First-principles data

formula & symmetry & system & functional & maximum host-atom displacement Δr$_{max}$ [angstrom] \\
\hline
Pt4SSe5Te2 & P1 & neutral Se interstitial, 24-atom cell & r2SCAN+rVV10 & 0.815 \\
CsHSe & R3m & neutral H interstitial, 36-atom cell & HSE06 & 1.536 \\
intermetallic YV$_2$Pd$_9$ & P4/mmm & neutral v$_\text{Pd}$ center (site 1 of 4), 24-atom cell & PBEsol & 0.018 \\
Sc2NO & R-3m & neutral B interstitial, 28-atom cell & r2SCAN & 1.459 \\
ordered Sc$_{0.2}$In$_{0.4}$Ga$_{0.4}$N & Cm & neutral In$_\text{i}$ center, 30-atom cell & r2SCAN & 2.123 \\
NbVI$_6$ (niobium vanadium iodide) & P-31m & neutral Li$_\text{i}$ center, 24-atom cell & r2SCAN+D3(BJ) & 0.059 \\
Ba$_4$SrAu$_2$O$_8$ (barium strontium gold oxide) & I4/mmm & neutral H$_\text{i}$ center, 60-atom cell & r2SCAN & 0.733 \\
SrIrRhO$_6$ (strontium iridium rhodium oxide) & P312 & neutral H$_\text{i}$ center, 27-atom cell & r2SCAN & 0.205 \\
ZrTi4S10 & P-3m1 & neutral O interstitial, 45-atom cell & r2SCAN+D3(BJ) & 0.885 \\
intermetallic Co$_3$Pd & P4/mmm & neutral O$_\text{i}$ center, 32-atom cell & r2SCAN & 0.176 \\
In5NAs4 & I-4 & neutral As interstitial, 30-atom cell & r2SCAN & 1.075 \\
Cd$_2$HgZn$_3$Se$_6$ (cadmium mercury zinc selenide) & P3m1 & neutral Zn$_\text{i}$ center, 36-atom cell & r2SCAN & 2.639 \\
AlGa$_7$N$_5$P$_3$ & Pm & neutral N$_\text{i}$ center, 32-atom cell & r2SCAN & 0.660 \\
Au8Ag3Ga2 & Cmmm & neutral Au interstitial, 26-atom cell & r2SCAN & 0.163 \\
intermetallic Y$_4$ZnGa$_3$ & Pmm2 & neutral V$_\text{Zn}$ center, 32-atom cell & r2SCAN & 0.067 \\
ordered ZnSe$_{0.125}$Te$_{0.875}$ & Cm & neutral F$_\text{i}$ center, 32-atom cell & r2SCAN & 0.386 \\
Nb6PdGa & Pm-3 & neutral C interstitial, 32-atom cell & r2SCAN & 0.432 \\
AlAs$_5$In$_6$Sb$_2$ & P1 & neutral In$_\text{i}$ center, 28-atom cell & r2SCAN & 0.378 \\
intermetallic CoAl$_{11}$ & P-3m1 & neutral B$_\text{i}$ center, 48-atom cell & PBEsol & 0.137 \\
Sc4C2SbP & P-6m2 & neutral Sb interstitial, 32-atom cell & r2SCAN & 2.073 \\
Sc$_6$CoTe$_2$ (scandium cobalt telluride) & P-62m & neutral Co$_\text{i}$ center, 27-atom cell & r2SCAN & 0.714 \\
NiAs-type MgSe & P63/mmc & neutral Se interstitial, 36-atom cell & r2SCAN & 1.178 \\
intermetallic Sr$_2$IrZn & R3m & neutral Sr$_\text{i}$ center, 28-atom cell & r2SCAN & 0.686 \\
ScOsGe (scandium osmium germanide) & P-62m & neutral H$_\text{i}$ center, 27-atom cell & r2SCAN & 0.079 \\
GaGeNaO$_4$ & I-4 & neutral F$_\text{i}$ center, 35-atom cell & HSE06 & 0.586 \\
Hf$_2$CrSi$_2$ (hafnium chromium silicide) & P4/mbm & neutral O$_\text{i}$ center, 30-atom cell & PBEsol & 0.088 \\
magnesium molybdate & Cmcm & neutral Cu$_\text{i}$ center, 36-atom cell & HSE06 & 0.163 \\
Sr$_3$Nb$_2$O$_7$ (strontium niobium oxide) & I4/mmm & neutral Nb$_\text{i}$ center, 24-atom cell & r2SCAN & 0.303 \\
ZrTi3Au4 & P4mm & neutral O interstitial, 32-atom cell & r2SCAN & 0.159 \\
intermetallic CaLa$_2$Zn & P4/mmm & neutral N$_\text{i}$ center, 32-atom cell & r2SCAN & 0.430 \\
Fr$_2$NaInBr$_6$ (francium sodium indium bromide) & Fm-3m & neutral Fr$_\text{i}$ center, 30-atom cell & r2SCAN & 0.641 \\
Ti$_3$GaC (titanium gallium carbide) & Pm-3m & neutral Ga$_\text{i}$ center, 40-atom cell & r2SCAN & 0.362 \\